DFT results

B2GP-PLYP-D3(BJ)//ωB97X-D3(BJ) gives F atom elimination from AlOF2 upon gas-phase electron capture to leave the AlOF⁻ anion (remark: not checked against measurements) a thermodynamic energy threshold E_thr at 0 K of 3.31 eV.
HSE06-D3//r²SCAN+rVV10 predicts that dicobalt hexacarbonyl tert-butylacetylene adsorbed on bare monoclinic HfO2(-111) (0.76 intact molecules per nm²) (remark: not checked against measurements; at best metastable, as a reacted form is lower in r2SCAN+rVV10) has a ΔE_ads (negative means binding) of -2.04 eV.
r²SCAN gives a Ga atom (bonded to 4 O; 3.49 Å from the defect) at an O vacancy (charge 0; the missing O was bonded to 3 Ga; nearest metals Ga at 1.5 Å, Ga at 1.6 Å, Ga at 2.2 Å, Ga at 3.4 Å and Ga at 3.5 Å) in non-crystalline Ga2O3 (remark: not checked against measurements; a learned potential made the glass; with the core hole its sign may differ) an initial-state chemical shift of the Ga 1s binding energy from its mean in the defect-free film of 0.27 eV and an initial-state chemical shift of the Ga 1s XPS binding energy from the same atom's defect-free value of 0.06 eV.
RPBE//rev-vdW-DF2 predicts that the cyclo[CH2CH2CH2CH2CH2CH2] surface species on ruthenium (10-11) (remark: the same calculation in rev-vdW-DF2 missed its lab check) has a binding energy to the surface (negative if bound) of 0.28 eV and a formation energy referenced to gas-phase CH4 and H2 of 4.99 eV.
PBEsol gives B2 MgAg in Pm-3m (remark: not checked against measurements) a S_F, summed over both spins of 33.7 Å⁻², an average Fermi velocity of 13.5 ×10⁵ m/s and a DOS at E_F of 0.282 states/(eV atom).
DD-PBE0 on r²SCAN+rVV10 geometries predicts that perovskite-structured KNbO3 (R3m film in (001) orientation, strained 0% along both in-plane directions) (remark: not checked against measurements) has a calculated bandgap energy of 3.7 eV.
r²SCAN+rVV10 gives a neutral Ge atom on Si's site in clean strained-Si (001) surface (2×1, −3.0% in-plane strain) (2.22 nm² supercell) a mean Ge–host bond length with Ge in the top atomic layer of 2.44 Å, an average bond length between Ge in the second atomic layer and its host neighbors of 2.39 Å, a mean length of the Ge atom's bonds to the host (in the third atomic layer (between the dimer rows)) of 2.38 Å, a mean length of the Ge atom's bonds to the host (in the third atomic layer (under a dimer row)) of 2.38 Å, a mean length of the Ge atom's bonds to the host (in the fourth atomic layer (between the dimer rows)) of 2.38 Å and a mean length of the Ge atom's bonds to the host (in the fourth atomic layer (under a dimer row)) of 2.35 Å.
r²SCAN predicts that He trapped at a vacancy of Ta in hexagonal NTa in P-6m2 (He adjacent to 6 N and 8 Ta) has a partial charge on helium from Bader analysis of -0.08 e and a helium atomic volume V from Bader partitioning of 5.3 Å3.